{"compound": "BrISn", "space_group": "Imma", "method": "DD-RSH-CAM with spin-orbit coupling", "calculated energy band gap [eV]": 1.49}